Computed values

Calculations on Hf2ZrMoSe8 (space group C2/m) with rev-vdW-DF2 yield a ρ of 6.730 g/cc, an average nearest-neighbor distance of 2.625 Å, a cell parameter a of 12.59 Å, a cell length b of 7.252 Å, a c-axis lattice parameter of 7.614 Å and a β (conventional cell) of 123.4 °.
With HSE, we obtain for Pb3S2Te (space group No. 164) (P-3m1 order with 17% unlike pairs) a ρ of 7.758 g/cc, an average nearest-neighbor distance of 3.055 Å, a cell parameter a of 4.344 Å and a c-axis lattice parameter of 21.30 Å.
Calculations on AuCu2Al (space group No. 123) with r²SCAN yield a ρ of 10.66 g/cc, an average nearest-neighbor distance of 2.673 Å, a cell parameter a of 3.781 Å, a c-axis lattice parameter of 3.826 Å and a mean bond length between the Au site and its 12 nearest neighbours of 2.684 Å.
Calculations on Mg2Be3SSe4 (space group R3m) with HSE yield a ρ of 3.547 g/cc, an average nearest-neighbor distance of 2.271 Å, a cell parameter a of 3.791 Å, a c-axis lattice parameter of 47.80 Å and a mean bond length between the Be site and its 4 nearest neighbours of 2.262 Å.
With r²SCAN, we obtain for TiPtGe (space group No. 129) a ρ of 9.430 g/cc and an average nearest-neighbor distance of 2.605 Å.
With HSE, we obtain for CaLa2O4 (space group Fd-3m) a ρ of 4.879 g/cc, an average nearest-neighbor distance of 2.391 Å, a cell parameter a of 10.13 Å and a mean bond length between the Ca site and its 4 nearest neighbours of 2.375 Å.
With GGA-PBEsol, we obtain for Na4Si3Ge (space group No. 25) a ρ of 2.190 g/cc, an average nearest-neighbor distance of 2.711 Å, a cell parameter a of 3.827 Å, a cell length b of 4.612 Å, a c-axis lattice parameter of 10.69 Å and a mean bond length between the Si site and its 2 nearest neighbours of 2.351 Å.
With r²SCAN, we obtain for BaY2Se3 (space group No. 164) (P3m1 order with 33% unlike pairs) a ρ of 5.610 g/cc and an average nearest-neighbor distance of 2.961 Å.
With r²SCAN, we obtain for Ba5Mg6 (space group No. 187) a ρ of 3.103 g/cc, an average nearest-neighbor distance of 3.492 Å, a cell parameter a of 6.510 Å, a c-axis lattice parameter of 12.14 Å and an average distance from the Mg site to its first coordination shell of 3.483 Å.
Calculations on Y4SnWS2 (space group P2/m) with r²SCAN yield a ρ of 6.300 g/cc, an average nearest-neighbor distance of 2.832 Å, a cell parameter a of 6.490 Å, a cell length b of 3.713 Å, a c-axis lattice parameter of 8.172 Å and a β (conventional cell) of 104.8 °.
With r²SCAN, we obtain for Ca2AuO2I (space group No. 166) a ρ of 5.590 g/cc, an average nearest-neighbor distance of 2.326 Å, a cell parameter a of 3.884 Å, a c-axis lattice parameter of 29.74 Å and a mean bond length between the Ca site and its 3 nearest neighbours of 2.299 Å.
Calculations on ScAg2InS4 (space group No. 10) with r²SCAN yield a ρ of 4.509 g/cc, an average nearest-neighbor distance of 2.412 Å, a cell parameter a of 6.695 Å, a cell length b of 3.775 Å, a c-axis lattice parameter of 7.413 Å and a β (conventional cell) of 98.07 °.
With r²SCAN, we obtain for Cd8Pb (space group I4/mmm) a ρ of 8.889 g/cc, an average nearest-neighbor distance of 3.079 Å and a mean bond length between the Cd site and its 12 nearest neighbours of 3.183 Å.
With GGA-PBEsol, we obtain for TlAsP2O6 (space group No. 4) a ρ of 4.181 g/cc, an average nearest-neighbor distance of 1.670 Å, a cell parameter a of 5.107 Å, a cell length b of 7.297 Å, a c-axis lattice parameter of 9.381 Å and a β (conventional cell) of 96.59 °.
Calculations on KAlO2 (space group P63/mmc) with r²SCAN yield a ρ of 3.655 g/cc, an average nearest-neighbor distance of 2.125 Å, a cell parameter a of 2.933 Å, a c-axis lattice parameter of 11.96 Å and a mean bond length between the Al site and its 6 nearest neighbours of 1.958 Å.
Calculations on Ru4Ni5Pt (space group Amm2) with GGA-PBEsol yield a ρ of 12.25 g/cc, an average nearest-neighbor distance of 2.548 Å, a cell parameter a of 3.646 Å, a cell length b of 3.646 Å, a c-axis lattice parameter of 18.20 Å and a mean bond length between the Ru site and its 12 nearest neighbours of 2.574 Å.